Calculated properties

## SiBrI* → SiBr* + I* on the Si-terminated C54-TiSi2(111) surface
rev-vdW-DF2 results
remark: this method missed its lab check; no saddle, as the path falls straight to the products
forward barrier on the proposed reaction coordinate, measured from the adsorbed reactant: 0.32 eV

## SiH3Cl(ads) → SiH2Cl(ads) + H(ads) on the Mo(110) surface
RPBE//rev-vdW-DF2 results
remark: it probably has a faster way to split; no saddle, as the path falls straight to the products
forward barrier on the proposed reaction coordinate, measured from the adsorbed reactant: 0.20 eV
highest energy on the proposed pathway, relative to the vapour-phase reactant: -1.62 eV

## loss of one F atom from adsorbed SiF2N(CH3)2 to the Ni/Si-terminated NiSi(111) surface, leaving SiFN(CH3)2* and F*
rev-vdW-DF2 results
remark: this method missed its lab check; no saddle, as the path falls straight to the products
forward barrier on the proposed reaction coordinate, measured from the adsorbed reactant: 0.80 eV

## decomposition of adsorbed Al(CH3)F2 to adsorbed AlF2 and adsorbed CH3 on Al/Co-terminated CoAl(110)
r2SCAN+rVV10//rev-vdW-DF2 results
remark: the same calculation in rev-vdW-DF2 missed its lab check; no saddle, as the path falls straight to the products; the slab's lower magnetic state isn't used
forward barrier on the proposed reaction coordinate, measured from the adsorbed reactant: 0.05 eV
highest energy on the proposed pathway, relative to the vapour-phase reactant: -1.81 eV

## ligand detachment step Al(CH3CH(CH2)CH3)2Cl(ad) → Al(CH3CH(CH2)CH3)Cl(ad) + CH3CH(CH2)CH3(ad) on the Al-terminated gamma-TiAl(110) slab
RPBE//rev-vdW-DF2 results
remark: no saddle, as the path falls straight to the products; the top lies below the separated reactants or products
forward barrier on the proposed reaction coordinate, measured from the adsorbed reactant: -0.18 eV
highest energy on the proposed pathway, relative to the vapour-phase reactant: -0.28 eV

## reaction AlH3(N(CH3)3)* → AlH3* + N(CH3)3* on Ru(0001) precovered with 13.8 Al per nm², surface cell area 1.02 nm²
RPBE//rev-vdW-DF2 results
remark: an adsorbed state may be short-lived; the surface itself rearranges; no saddle, as the path falls straight to the products
forward barrier on the proposed reaction coordinate, measured from the adsorbed reactant: 0.15 eV

## reaction Co(EtCp)* → Co* + (EtCp)* on Si-terminated CoSi2(111)
RPBE//rev-vdW-DF2 results
remark: no saddle was found on the path
forward barrier on the proposed reaction coordinate, measured from the adsorbed reactant: 1.47 eV

## reaction IrCp(CO)* → Ir(CO)* + (Cp)* on Ir(211)
RPBE//rev-vdW-DF2 results
remark: no saddle, as the path falls straight to the products
forward barrier on the proposed reaction coordinate, measured from the adsorbed reactant: 0.34 eV

## iodine transfer from adsorbed Al(CH3CH(CH2)CH3)I to the Al-terminated Al3Ta(110) surface leaving adsorbed Al(CH3CH(CH2)CH3)
RPBE//rev-vdW-DF2 results
remark: no saddle was found on the path; the top lies below the separated reactants or products
forward barrier on the proposed reaction coordinate, measured from the adsorbed reactant: 0.11 eV

## decomposition of MoF5* to MoF4* + F* over silicon-terminated tetragonal MoSi2(112) with preadsorbed hydrogen (7.3 atoms/nm²), surface cell area 1.24 nm²
optB88-vdW//rev-vdW-DF2 results
remark: the same calculation in rev-vdW-DF2 missed its lab check on clean surfaces' barriers; the surface itself rearranges; the layer rearranges into a higher form than its reference, and a lower one may exist; no saddle, as the path falls straight to the products; further bonds break past the saddle
forward barrier on the proposed reaction coordinate, measured from the adsorbed reactant: 0.11 eV

## SiI2CH3* ⟶ SiICH3* + I* at the Si-terminated (011) facet of PtSi (lattice constants b < a < c)
r2SCAN+rVV10//rev-vdW-DF2 results
remark: the same calculation in rev-vdW-DF2 missed its lab check; no saddle, as the path falls straight to the products
forward barrier on the proposed reaction coordinate, measured from the adsorbed reactant: 0.23 eV

## reaction Co(acac)3* → Co(acac)2* + acac* on Co/Si-terminated CoSi(100), acac: acetylacetonate
rev-vdW-DF2 results
remark: this method missed its lab check; no saddle, and the path may rise further
forward barrier on the proposed reaction coordinate, measured from the adsorbed reactant: 0.87 eV
highest energy on the proposed pathway, relative to the vapour-phase reactant: -1.29 eV

## loss of one H atom from adsorbed AlH(CH3) to the Al/Sc-terminated Al3Sc(111) surface, leaving Al(CH3)* and H*
optB88-vdW//rev-vdW-DF2 results
remark: the same calculation in rev-vdW-DF2 missed its lab check; no saddle was found on the path
forward barrier on the proposed reaction coordinate, measured from the adsorbed reactant: 0.42 eV

## SiCl3(ads) → SiCl2(ads) + Cl(ads) on the Rh(211) surface
optB88-vdW//rev-vdW-DF2 results
remark: the same calculation in rev-vdW-DF2 missed its lab check; no saddle was found on the path
forward barrier on the proposed reaction coordinate, measured from the adsorbed reactant: 0.07 eV

## reaction Rh(CH3NC(CH2)NCH3)* → Rh* + CH3NC(CH2)NCH3* on Si-terminated MnP-type RhSi(011) (axes b < a < c)
optB88-vdW//rev-vdW-DF2 results
remark: the same calculation in rev-vdW-DF2 missed its lab check; no saddle was found on the path
forward barrier on the proposed reaction coordinate, measured from the adsorbed reactant: 1.08 eV

## reaction Mo(N(CH3)2)3N* → Mo(N(CH3)2)3* + N* on Mo/N-terminated β-Mo2N(001)
optB88-vdW//rev-vdW-DF2 results
remark: the same calculation in rev-vdW-DF2 missed its lab check; no saddle, as the path falls straight to the products
forward barrier on the proposed reaction coordinate, measured from the adsorbed reactant: 0.85 eV

## the reaction Al(CH3CH(CH2)CH3)(acac)* → Al(CH3CH(CH2)CH3)* + acac* on Al/Rh-terminated RhAl(110), acac: acetylacetonate
r2SCAN+rVV10//rev-vdW-DF2 results
remark: the same calculation in rev-vdW-DF2 missed its lab check; no saddle was found on the path
forward barrier on the proposed reaction coordinate, measured from the adsorbed reactant: 1.36 eV

## SiBr2CH3* → SiBrCH3* + Br* on the Si-terminated NbSi2(10-12) surface
RPBE//rev-vdW-DF2 results
remark: no saddle, as the path falls straight to the products
forward barrier on the proposed reaction coordinate, measured from the adsorbed reactant: 0.15 eV

## the reaction SiI4* → SiI3* + I* on Si-terminated ZrSi2(021) (axes c < a < b)
rev-vdW-DF2 results
remark: this method missed its lab check; the barrier may be far too high, as the path may not begin at the reactant's lowest pose; it probably has a faster way to split; no saddle, as the path falls straight to the products
forward barrier on the proposed reaction coordinate, measured from the adsorbed reactant: 0.65 eV
highest energy on the proposed pathway, relative to the vapour-phase reactant: -1.02 eV

## reaction NiCl* → Ni* + Cl* on Al/Ni-terminated NiAl(110) precovered with 7.5 AlCl per nm², surface cell area 0.94 nm²
optB88-vdW//rev-vdW-DF2 results
remark: the same calculation in rev-vdW-DF2 missed its lab check on clean surfaces' barriers; the layer rearranges into a higher form than its reference, and a lower one may exist; the barrier may be far too high, as the top wasn't joined to the reactant; no saddle, as the path falls straight to the products
forward barrier on the proposed reaction coordinate, measured from the adsorbed reactant: 0.83 eV

## dissociation of adsorbed SiF2CH3 into SiFCH3* and F* on Si-terminated t-WSi2(112) (tetragonal)
RPBE//rev-vdW-DF2 results
remark: no saddle, as the path falls straight to the products
forward barrier on the proposed reaction coordinate, measured from the adsorbed reactant: 0.58 eV

## CF2(ads) → CF(ads) + F(ads) on the W(110) surface
RPBE//rev-vdW-DF2 results
remark: no saddle, as the path falls straight to the products; the top lies below the separated reactants or products
forward barrier on the proposed reaction coordinate, measured from the adsorbed reactant: -0.11 eV

## reaction Ta(N(CH3)2)4(NH)* → Ta(N(CH3)2)4* + NH* on N-terminated ε-TaN(10-11)
r2SCAN+rVV10//rev-vdW-DF2 results
remark: the same calculation in rev-vdW-DF2 missed its lab check; no saddle was found on the path
forward barrier on the proposed reaction coordinate, measured from the adsorbed reactant: 0.52 eV